Crystal; Symmetry; Theory; P-site bond length averaged over the 6 nearest neighbours [Å]
silver metaphosphate; No. 12; r2SCAN meta-GGA; 1.714
BaPO3; No. 12; r2SCAN meta-GGA; 2.046
PTeS; No. 12; GGA-PBEsol; 2.649